Calculated properties

| compound | symmetry | theory | result |
|---|---|---|---|
| orthorhombic CoPt | Pmma | r2SCAN with spin–orbit coupling | local orbital moment on Co for spin quantisation along the c axis 0.070 μB; local orbital moment on Pt for spin quantisation along the c axis 0.098 μB; Co orbital magnetic moment (spin quantization axis along a) 0.073 μB; Pt orbital magnetic moment (spin quantization axis along a) 0.099 μB |
| monoclinic Sc$_8$CoAg$_2$ | C2/m | r2SCAN with spin–orbit coupling | orbital contribution to the Co magnetic moment with spins oriented along [0.08 0 1] 0.047 μB |
| orthorhombic NbCo | Pnma | r2SCAN with spin–orbit coupling | m$_{orb}$(Nb) for M ∥ b 0.009 μB |
| tetragonal TiFeCo$_2$ | P4/mmm | r2SCAN with spin–orbit coupling | local orbital moment on Ti for spin quantisation along the c axis -0.013 μB; local orbital moment on Fe for spin quantisation along the c axis 0.050 μB; Ti orbital magnetic moment (spin quantization axis along a) -0.016 μB; Fe orbital magnetic moment (spin quantization axis along a) 0.051 μB |
| tetragonal CaCoZnP | P4/nmm | r2SCAN with spin–orbit coupling | local orbital moment on Co for spin quantisation along the c axis 0.004 μB; Co orbital magnetic moment (spin quantization axis along a) 0.003 μB |
| tetragonal FeNiP | I$\bar{4}$m2 | r2SCAN with spin–orbit coupling | local orbital moment on Fe for spin quantisation along the c axis 0.033 μB; Fe orbital magnetic moment (spin quantization axis along a) 0.040 μB |
| orthorhombic Sc$_2$TaCo$_2$ | Immm | r2SCAN with spin–orbit coupling | Sc orbital magnetic moment (spin quantization axis along a) -0.006 μB; Co orbital magnetic moment (spin quantization axis along a) 0.026 μB; local orbital moment on Sc for spin quantisation along the c axis -0.003 μB; local orbital moment on Co for spin quantisation along the c axis 0.021 μB |
| Ti4WCo5 | P4/mmm | r2SCAN with spin–orbit coupling | local orbital moment on W for spin quantisation along the c axis -0.087 μB |
| monoclinic Co$_2$PdPt$_6$ | C2/m | r2SCAN with spin–orbit coupling | orbital contribution to the Co magnetic moment with spins oriented along [0.08 0 1] 0.065 μB; orbital contribution to the Pd magnetic moment with spins oriented along [0.08 0 1] -0.011 μB; m$_{orb}$(Co) for M ∥ b 0.066 μB; m$_{orb}$(Pd) for M ∥ b -0.005 μB |
| MnRh3Pt12 | P4/mmm | r2SCAN with spin–orbit coupling | local orbital moment on Mn for spin quantisation along the c axis 0.043 μB; orbital magnetic moment of manganese with spins along [110] 0.044 μB |
| hexagonal Mn$_2$Cu$_3$Ge | P6$_3$/mmc | r2SCAN with spin–orbit coupling | orbital magnetic moment of manganese with spins along [120] 0.006 μB; local orbital moment on Mn for spin quantisation along the c axis 0.012 μB |
| Ni5Pt4Cu | C2/m | r2SCAN with spin–orbit coupling | m$_{orb}$(Cu) for M ∥ b -0.004 μB; orbital contribution to the Cu magnetic moment with spins oriented along [0.13 0 1] -0.004 μB |
| tetragonal VAu$_4$ | I4/m | r2SCAN with spin–orbit coupling | orbital contribution to the V magnetic moment with spins oriented along [−0.29 0.80 1] 0.036 μB; orbital contribution to the Au magnetic moment with spins oriented along [−0.29 0.80 1] 0.000 μB; orbital contribution to the V magnetic moment with spins oriented along [1 0.31 0.10] 0.018 μB; orbital contribution to the Au magnetic moment with spins oriented along [1 0.31 0.10] 0.004 μB |
| Fe2Rh4ZnAl | P4/mmm | r2SCAN with spin–orbit coupling | local orbital moment on Rh for spin quantisation along the c axis 0.033 μB; Rh orbital magnetic moment (spin quantization axis along a) 0.033 μB |
| Sc2Fe3Ge4 | Fmmm | r2SCAN with spin–orbit coupling | Sc orbital magnetic moment (spin quantization axis along a) -0.010 μB; m$_{orb}$(Sc) for M ∥ b -0.010 μB |
| Fe3Rh4In | P4/mmm | r2SCAN with spin–orbit coupling | local orbital moment on Rh for spin quantisation along the c axis 0.053 μB; Rh orbital magnetic moment (spin quantization axis along a) 0.051 μB |